DFT results

Formula, System, Method, Remark, Result
Y-O bond scission in Y(OH)2(H2O)-OSi(OH)3 (Y silicate cluster model) by H2O2 in water without O-O bond cleavage, "3 additional explicit water molecules, 1 M etchant, pathway in which the metal first binds the incoming group", ωB97M-V/SMD//B3LYP-D4, "this method missed its lab check; the change with temperature is unreliable; the metal has fewer neighbors than in many solids, so may react far more easily than its film; the metal may hold too few waters; ωB97M-V's barriers on metals are below measured ones; forms with a further bridge, which can be much lower, were left out", ΔG‡ at 80 °C (maximum rise in G from the reactants or any prior on- or off-path minimum) 54.8 kJ mol⁻¹; log10 of the Eyring rate constant per bond (s⁻¹) at 80 °C and 1 M etchant 4.8
wet-etch step in which aqueous H3O⁺ breaks the Si-Br bond of SiH(SiH3)2-Br (a model cluster for silicon previously etched with a halogen) by acid hydrolysis, "associative pathway, 3 additional explicit waters, etchant concentration 1 mol/L", ωB97M-V/SMD//B3LYP-D4, "this method missed its lab check; the change with temperature is unreliable; probably too high, as the hydronium must stay beside the bond", maximum Gibbs energy rise from the reactants or any minimum to a later transition state at 80 °C 69.1 kJ mol⁻¹; log10 of the Eyring rate constant per bond (s⁻¹) at 80 °C and 1 M etchant 2.6; maximum Gibbs energy rise from the reactants or any minimum to a later transition state at 160 °C 86.1 kJ mol⁻¹; log10 of the Eyring rate constant per bond (s⁻¹) at 160 °C and 1 M etchant 2.6